## Ba4NiO6 (R-3c)
r²SCAN+U shifted to the HSE06 gap results
long-wavelength index of refraction: 2.22
ε_inf: 4.91
real refractive index (589 nm): 2.40
birefringence in the long-wavelength limit: 0.013
double refraction for 589 nm light: 0.022
threshold energy for direct absorption of 1 per micrometer: 2.67 eV

## GdDyS2Cl2 (Pmm2)
r²SCAN+rVV10 shifted to the HSE06 gap results
long-wavelength index of refraction: 2.11
ε_inf: 4.44
real refractive index (589 nm): 2.19
birefringence in the long-wavelength limit: 0.178
double refraction for 589 nm light: 0.224
Abbe number: 18

## InMg₂CuSe₄ (#8)
r²SCAN+rVV10 shifted to the HSE06 gap results
long-wavelength index of refraction: 2.53
ε_inf: 6.38
real refractive index (589 nm): 2.51
birefringence in the long-wavelength limit: 0.249
double refraction for 589 nm light: 0.304
threshold energy for direct absorption of 1 per micrometer: 1.06 eV

## ordered Rb₁.₅K₀.₅CO₃ (#164)
r²SCAN shifted to the HSE06 gap results
long-wavelength index of refraction: 1.53
ε_inf: 2.35
real refractive index (589 nm): 1.55
birefringence in the long-wavelength limit: 0.100
double refraction for 589 nm light: 0.105
Abbe number: 66

## Ba₂PuO₆H (#1)
r²SCAN shifted to the HSE06 gap results
long-wavelength index of refraction: 2.00
ε_inf: 4.02
real refractive index (589 nm): 2.08
birefringence in the long-wavelength limit: 0.108
double refraction for 589 nm light: 0.091
Abbe number: 15

## Ni(H₂PO₂)₂·6H₂O (#15)
r²SCAN+rVV10 shifted to the HSE06 gap results
long-wavelength index of refraction: 1.51
ε_inf: 2.28
real refractive index (589 nm): 1.52
birefringence in the long-wavelength limit: 0.003
double refraction for 589 nm light: 0.003
Abbe number: 86

## C₁₂H₈ClN₃OS (#2)
r²SCAN+rVV10 shifted to the HSE06 gap results
long-wavelength index of refraction: 1.84
ε_inf: 3.40
real refractive index (589 nm): 1.91
birefringence in the long-wavelength limit: 0.303
double refraction for 589 nm light: 0.356
Abbe number: 16

## MgAgK₂F₆ (#123)
r²SCAN shifted to the HSE06 gap results
long-wavelength index of refraction: 2.14
ε_inf: 4.57
real refractive index (589 nm): 3.78
birefringence in the long-wavelength limit: 0.953
double refraction for 589 nm light: 3.066
threshold energy for direct absorption of 1 per micrometer: 2.01 eV